With DD-r2SCAN, we obtain for Sr on Hf's site next to a vacancy of O in monoclinic HfO2 in P21/c (on the O site with 3 Hf neighbours at a mean 2.08 Å, net spin 0 μB at charge 0 and 1 μB at charge -1) (remark: such values missed their lab check) a relaxation energy (charge 0, from the geometry of charge -1) of 1.37 eV, a Huang Rhys factor (charge 0, from the geometry of charge -1) of 44, an effective phonon energy (charge 0, along the 0/-1 configuration coordinate) of 26 meV, a relaxation energy (charge -1, from the geometry of charge 0) of 1.42 eV, a Huang Rhys factor (charge -1, from the geometry of charge 0) of 43 and an effective phonon energy (charge -1, along the 0/-1 configuration coordinate) of 29 meV. With HSE06 hybrid DFT, we obtain for Sn-site Bi (Bi(Sn)) in rutile SnO₂ (spin state with total moment 0 μB for defect charge +1 and 1 μB for defect charge 0) (remark: from an extrapolated curve; such values missed their lab check) a relaxation energy (charge 0, from the geometry of charge +1) of 0.84 eV and a Huang Rhys factor (charge 0, from the geometry of charge +1) of 14. With HSE06 hybrid DFT, we obtain for In-site Zn (Zn(In)) in bixbyite In₂O₃ in No. 206 (on In bonded to 6 O at 2.19 Å on average, magnetization 2 μB per cell at charge +1 and 1 μB per cell at charge 0) (remark: the same atoms are lower as another defect; such values missed their lab check) a relaxation energy (charge +1, from the geometry of charge 0) of 0.66 eV, a Huang Rhys factor (charge +1, from the geometry of charge 0) of 21, an effective phonon energy (charge +1, along the +1/0 configuration coordinate) of 25 meV, a relaxation energy (charge 0, from the geometry of charge +1) of 1.14 eV, a Huang Rhys factor (charge 0, from the geometry of charge +1) of 34 and an effective phonon energy (charge 0, along the +1/0 configuration coordinate) of 30 meV. Calculations on N on O's site next to interstitial H in beta-Ga2O3 in C2/m (on the O site with 3 Ga neighbours at a mean 1.87 Å, net spin 0 μB at charge +2 and 1 μB at charge +1, in a metastable form at charge +1) with HSE06 hybrid DFT (remark: a lower electronic state was found; one charge is never the lowest (negative U); the pair isn't bound at some charges; from an extrapolated curve; such values missed their lab check) yield a relaxation energy (charge +1, from the geometry of charge +2) of 4.04 eV and a Huang Rhys factor (charge +1, from the geometry of charge +2) of 110. With DD-r2SCAN, we obtain for O-site N (N(O)) in theta-Al₂O₃ (on O bonded to 3 Al at 1.83 Å on average, magnetization 0 μB per cell at charge +3 and 1 μB per cell at charge +2) (remark: it has rearranged away from the named sites; the same atoms are lower as another defect; a lower electronic state was found; such values missed their lab check) a relaxation energy (charge +3, from the geometry of charge +2) of 2.20 eV and a relaxation energy (charge +2, from the geometry of charge +3) of 5.68 eV. Calculations on the complex formed by the O vacancy and Zr-site La (V(O)–La(Zr)) in ZrHfO₄ in No. 7 (O site, 1 Hf + 2 Zr neighbours at a mean 2.11 Å, net moment 1 μB at charge -2 and 0 μB at charge -3) with HISS (remark: one charge is never the lowest (negative U); such values missed their lab check) yield a relaxation energy (charge -2, from the geometry of charge -3) of 0.86 eV, a Huang Rhys factor (charge -2, from the geometry of charge -3) of 26, an effective phonon energy (charge -2, along the -2/-3 configuration coordinate) of 26 meV, a relaxation energy (charge -3, from the geometry of charge -2) of 0.79 eV, a Huang Rhys factor (charge -3, from the geometry of charge -2) of 23 and an effective phonon energy (charge -3, along the -2/-3 configuration coordinate) of 26 meV. Calculations on Zr-site Pt (Pt(Zr)) in baddeleyite (ZrO₂) (spin state with total moment 2 μB for defect charge +2 and 1 μB for defect charge +1) with r2SCAN meta-GGA (remark: the same atoms are lower as another defect; one charge would lose its carrier to a band; from an extrapolated curve; such values missed their lab check) yield a relaxation energy (charge +2, from the geometry of charge +1) of 0.48 eV and a Huang Rhys factor (charge +2, from the geometry of charge +1) of 9.9. With HISS, we obtain for C-site Cl (Cl(C)) in 3C-SiC (spin state with total moment 0 μB for defect charge +3 and 1 μB for defect charge +2) (remark: such values missed their lab check) a relaxation energy (charge +3, from the geometry of charge +2) of 0.14 eV, a Huang Rhys factor (charge +3, from the geometry of charge +2) of 1.5, an effective phonon energy (charge +3, along the +3/+2 configuration coordinate) of 73 meV, a relaxation energy (charge +2, from the geometry of charge +3) of 0.13 eV, a Huang Rhys factor (charge +2, from the geometry of charge +3) of 1.4 and an effective phonon energy (charge +2, along the +3/+2 configuration coordinate) of 71 meV. With DD-r2SCAN, we obtain for Al-site Cr (Cr(Al)) in wurtzite AlN in No. 186 (spin state with total moment 2 μB for defect charge +1 and 3 μB for defect charge 0) (remark: such values missed their lab check) a relaxation energy (charge +1, from the geometry of charge 0) of 0.92 eV, a Huang Rhys factor (charge +1, from the geometry of charge 0) of 12, an effective phonon energy (charge +1, along the +1/0 configuration coordinate) of 73 meV, a relaxation energy (charge 0, from the geometry of charge +1) of 0.97 eV, a Huang Rhys factor (charge 0, from the geometry of charge +1) of 13 and an effective phonon energy (charge 0, along the +1/0 configuration coordinate) of 70 meV. With HSE06 hybrid DFT, we obtain for the complex formed by interstitial O and In-site W (Oᵢ–W(In)) in monoclinic ZnGaInO₄ in No. 10 (cation-ordered model, 6-fold O-coordinated In site, mean neighbour distance 2.19 Å, spin moment 1 μB at charge +2 and 0 μB at charge +1, higher-energy local minimum at charge +1) (remark: one charge is never the lowest (negative U); such values missed their lab check) a relaxation energy (charge +2, from the geometry of charge +1) of 1.33 eV, a Huang Rhys factor (charge +2, from the geometry of charge +1) of 55, an effective phonon energy (charge +2, along the +2/+1 configuration coordinate) of 21 meV, a relaxation energy (charge +1, from the geometry of charge +2) of 1.40 eV, a Huang Rhys factor (charge +1, from the geometry of charge +2) of 52 and an effective phonon energy (charge +1, along the +2/+1 configuration coordinate) of 24 meV. With HSE06 hybrid DFT, we obtain for Mg-site Hf (Hf(Mg)) in B1 MgO (spin state with total moment 1 μB for defect charge +1 and 2 μB for defect charge 0) (remark: such values missed their lab check) a relaxation energy (charge +1, from the geometry of charge 0) of 1.26 eV, a Huang Rhys factor (charge +1, from the geometry of charge 0) of 18, an effective phonon energy (charge +1, along the +1/0 configuration coordinate) of 65 meV, an effective phonon energy (charge 0, along the +1/0 configuration coordinate) of 65 meV and an emission width at 0 K (hole capture at charge 0) of 0.70 eV. With DD-r2SCAN, we obtain for the complex formed by a H interstitial and a Si antisite on the N site (Hᵢ–Si(N)) in beta-Si₃N₄ in No. 176 (N sublattice position coordinated by 3 Si atoms, mean separation 1.74 Å, total spin magnetization 1 μB (charge state -1), 0 μB (charge state -2), metastable state of the -2 defect) (remark: one charge is never the lowest (negative U); the pair isn't bound at some charges; such values missed their lab check) a relaxation energy (charge -1, from the geometry of charge -2) of 1.09 eV, a Huang Rhys factor (charge -1, from the geometry of charge -2) of 28, an effective phonon energy (charge -1, along the -1/-2 configuration coordinate) of 34 meV, a relaxation energy (charge -2, from the geometry of charge -1) of 1.09 eV, a Huang Rhys factor (charge -2, from the geometry of charge -1) of 27 and an effective phonon energy (charge -2, along the -1/-2 configuration coordinate) of 35 meV.